First-principles data

## olivine-type CaMnGeO₄
HSE06 (on a learned potential's structures, which DFT didn't relax again where its forces were small, with any size correction from that potential's own relaxations, and in HSE06's lattice) results
remark: here with no correction for the supercell's size
migration barrier for interstitial Cu along the easiest path, by HSE06: 1.235 eV

## FeTi₂O₅ (iron dititanate) in Cmcm
HSE06 (on a learned potential's structures, which DFT didn't relax again where its forces were small, with any size correction from that potential's own relaxations, and in HSE06's lattice) results
migration barrier for interstitial Cu along the easiest path, by HSE06: 0.942 eV

## behierite (tantalum borate)
a search for hops corrected in HSE06 (with a learned potential, which alone relaxed some or all structures) results
migration barrier for interstitial Cu along the easiest path, by HSE06: 0.103 eV

## Nd₂Zr₂O₇ (neodymium zirconate) in Fd-3m
a search for hops corrected in HSE06 (with a learned potential, which alone relaxed some or all structures) results
migration barrier for interstitial Cu along the easiest path, by HSE06: 1.395 eV

## NaNdO₂ in I4₁/amd
a search for hops corrected in HSE06 (with a learned potential, which alone relaxed some or all structures) results
migration barrier for interstitial Cu along the easiest path, by HSE06: 0.533 eV

## Y6VO12 in R-3
a search for hops corrected in HSE06 (with a learned potential, which alone relaxed some or all structures) results
remark: here with no correction for the supercell's size
migration barrier for interstitial Cu along the easiest path, by HSE06: 1.911 eV

## La2NiMnO6 in P21/c
HSE06 (on a learned potential's structures, which DFT didn't relax again where its forces were small, with any size correction from that potential's own relaxations, and in HSE06's lattice) results
migration barrier for interstitial Cu along the easiest path, by HSE06: 0.649 eV

## MgVO₃ in Cmcm
HSE06 (on a learned potential's structures, which DFT didn't relax again where its forces were small, with any size correction from that potential's own relaxations, and in HSE06's lattice) results
remark: here with no correction for the supercell's size
migration barrier for interstitial Cu along the easiest path, by HSE06: 0.164 eV

## Y₂ZrO₅ in Pnma, ion: Cu, by: interstitial, directions: 1
a search for hops corrected in HSE06 (with a learned potential, which alone relaxed some or all structures) results
migration barrier for interstitial Cu along the easiest path, by HSE06: 2.179 eV

## CdMnSnO₄ in Imma
HSE06 (on a learned potential's structures, which DFT didn't relax again where its forces were small, with any size correction from that potential's own relaxations, and in HSE06's lattice) results
migration barrier for interstitial Cu along the easiest path, by HSE06: 0.667 eV

## Ba₄Ta₂O₉ in P321, ion: Cu, by: interstitial, directions: 1
HSE06 (on a learned potential's structures, which DFT didn't relax again where its forces were small, with any size correction from that potential's own relaxations, and in HSE06's lattice) results
migration barrier for interstitial Cu along the easiest path, by HSE06: 1.505 eV

## B-tantala
a search for hops corrected in HSE06 (with a learned potential, which alone relaxed some or all structures) results
migration barrier for interstitial Cu along the easiest path, by HSE06: 1.405 eV

## Ce3GeO8 in I-42m, ion: Cu, by: interstitial, directions: 1
a search for hops corrected in HSE06 (with a learned potential, which alone relaxed some or all structures) results
remark: here with no correction for the supercell's size
migration barrier for interstitial Cu along the easiest path, by HSE06: 0.651 eV

## wolframite-type manganese molybdate in P2/c
a search for hops corrected in HSE06 (with a learned potential, which alone relaxed some or all structures) results
migration barrier for interstitial Cu along the easiest path, by HSE06: 0.287 eV

## NaCrSi2O6 in C2/c
HSE06 (on a learned potential's structures, which DFT didn't relax again where its forces were small, with any size correction from that potential's own relaxations, and in HSE06's lattice) results
migration barrier for interstitial Cu along the easiest path, by HSE06: 1.294 eV

## Zn₂TeSe in P-4m2, ion: Cu, by: interstitial, directions: 1
a search for hops corrected in HSE06 (with a learned potential, which alone relaxed some or all structures) results
migration barrier for interstitial Cu along the easiest path, by HSE06: 0.03 eV

## pyrochlore praseodymium zirconate
HSE06 (on a learned potential's structures, which DFT didn't relax again where its forces were small, with any size correction from that potential's own relaxations, and in HSE06's lattice) results
migration barrier for interstitial Cu along the easiest path, by HSE06: 1.181 eV

## Ba₄Nb₂O₉ in P321, ion: Cu, by: interstitial, directions: 1
HSE06 (on a learned potential's structures, which DFT didn't relax again where its forces were small, with any size correction from that potential's own relaxations, and in HSE06's lattice) results
migration barrier for interstitial Cu along the easiest path, by HSE06: 1.466 eV

## Mg₂InTaO₆ in R3
HSE06 (on a learned potential's structures, which DFT didn't relax again where its forces were small, with any size correction from that potential's own relaxations, and in HSE06's lattice) results
remark: here with no correction for the supercell's size
migration barrier for interstitial Cu along the easiest path, by HSE06: 1.545 eV

## zircon scandium vanadate
HSE06 (on a learned potential's structures, which DFT didn't relax again where its forces were small, with any size correction from that potential's own relaxations, and in HSE06's lattice) results
migration barrier for interstitial Cu along the easiest path, by HSE06: 0.012 eV

## LaCO in C2/m, ion: Cu, by: interstitial, directions: 1
a search for hops corrected in HSE06 (with a learned potential, which alone relaxed some or all structures) results
migration barrier for interstitial Cu along the easiest path, by HSE06: 1.302 eV

## La₃Mn₂Sb₃O₁₄ in R-3m
HSE06 (on a learned potential's structures, which DFT didn't relax again where its forces were small, with any size correction from that potential's own relaxations, and in HSE06's lattice) results
migration barrier for interstitial Cu along the easiest path, by HSE06: 1.206 eV

## V₂SiO₅ in P-1, ion: Cu, by: interstitial, directions: 1
HSE06 (on a learned potential's structures, which DFT didn't relax again where its forces were small, with any size correction from that potential's own relaxations, and in HSE06's lattice) results
migration barrier for interstitial Cu along the easiest path, by HSE06: 1.124 eV

## orthorhombic LaFeO3 in Pnma
HSE06 (on a learned potential's structures, which DFT didn't relax again where its forces were small, with any size correction from that potential's own relaxations, and in HSE06's lattice) results
migration barrier for interstitial Cu along the easiest path, by HSE06: 0.517 eV

## RaCd₂V₂O₈ in I4₁/acd
a search for hops corrected in HSE06 (with a learned potential, which alone relaxed some or all structures) results
migration barrier for interstitial Cu along the easiest path, by HSE06: 0.608 eV

## TiGeO₄ in Cmmm
HSE06 (on a learned potential's structures, which DFT didn't relax again where its forces were small, with any size correction from that potential's own relaxations, and in HSE06's lattice) results
remark: here with no correction for the supercell's size
migration barrier for interstitial Cu along the easiest path, by HSE06: 0.209 eV

## KFeSiO4 in P31c
HSE06 (on a learned potential's structures, which DFT didn't relax again where its forces were small, with any size correction from that potential's own relaxations, and in HSE06's lattice) results
migration barrier for interstitial Cu along the easiest path, by HSE06: 0.861 eV

## Ba₂YFeO₅ in P2₁/c, ion: Cu, by: interstitial, directions: 1
a search for hops corrected in HSE06 (with a learned potential, which alone relaxed some or all structures) results
migration barrier for interstitial Cu along the easiest path, by HSE06: 0.94 eV

## Ga₂O₃ (gallium(III) oxide) in Pbcn
HSE06 (on a learned potential's structures, which DFT didn't relax again where its forces were small, with any size correction from that potential's own relaxations, and in HSE06's lattice) results
migration barrier for interstitial Cu along the easiest path, by HSE06: 0.402 eV

## CrVMoO7 in P-1
a search for hops corrected in HSE06 (with a learned potential, which alone relaxed some or all structures) results
migration barrier for interstitial Cu along the easiest path, by HSE06: 1.421 eV

## Sc3CrO6 in R-3
HSE06 (on a learned potential's structures, which DFT didn't relax again where its forces were small, with any size correction from that potential's own relaxations, and in HSE06's lattice) results
migration barrier for interstitial Cu along the easiest path, by HSE06: 1.295 eV

## Fe-langasite Ba₃Fe₃SbSi₂O₁₄
HSE06 (on a learned potential's structures, which DFT didn't relax again where its forces were small, with any size correction from that potential's own relaxations, and in HSE06's lattice) results
remark: here with no correction for the supercell's size
migration barrier for interstitial Cu along the easiest path, by HSE06: 0.589 eV